DFT results

| formula | symmetry | system | method | remark | result | experimental value |
|---|---|---|---|---|---|---|
| tetradymite-type Sb2SeTe2 | - | free-standing 2D crystal, 1 layer | PBE+D3(BJ) | - | cleaving energy 0.45 J/m2 | - |
| (001) SnF2 surface | P4_12_12, #92 | 6.4 Å film | PBE0@PBE | - | computed E_gap 4.62 eV | - |
| (100) BiTaTe4 surface | Pmn2_1, #31 | 5.8 Å film | PBEsol | - | surface formation energy 0.40 J/m2 | - |
| Nb4C3N | Pm-3m, #221 | - | PBEsol | - | volumetric mass density 8.043 g/cc; mean nearest-neighbour distance 2.216 Å; a 4.432 Å; mean C–neighbor distance (6 nearest neighbors) 2.216 Å; mean N–neighbor distance (6 nearest neighbors) 2.216 Å | - |
| wurtzite BP | P63mc | (10-10) surface, 8.3 Å film | PBE | - | VBM depth below vacuum 5.12 eV | - |
| Ta5Nb2C7 | C2/m, #12 | nitrogen replacing carbon (N_C) (site 2 of 4), 14.3% N | PBE | - | D(E) averaged from about 0.4 eV below to about 0.4 eV above EF 0.331 states/eV per atom | - |
| (100) Ta2Nb3WC6 surface | C2/m, #12 | 4.7 Å film | PET-OMAD-S (machine-learned potential) | - | surface formation energy 3.28 J/m2 | - |
| W2GeSi3 | Cmmm | (010) surface, 11.9 Å film | PBEsol | - | surface formation energy 2.43 J/m2 | - |
| Mo3CrN4 | P-3m1 | (10-10) surface, 9.8 Å film | PBE | doubtful | mean nearest-neighbour distance 2.077 Å; extent of the slab's atomic coordinates along the surface normal 8.816 Å; shortest interatomic contact 1.910 Å | - |
| CuPt-ordered Ga2AsSb | R3m | (11-20) surface, 6.4 Å film | LDA | doubtful: it includes the strain energy of another functional's geometry | surface formation energy 0.71 J/m2 | - |
| (110) zinc-blende GaN surface | F-43m, #216 | 11.1 Å film | PBEsol+D3(BJ) | - | VBM depth below vacuum 5.84 eV | GaN (P63mc): ionisation energy 7.5 eV (p-type; sum of electron affinity and band gap) |
| PdPt2Co3O6 | C2/m, #12 | - | LDA | - | mean Pd–neighbor distance (2 nearest neighbors) 1.981 Å; mean Pt–neighbor distance (2 nearest neighbors) 1.971 Å | - |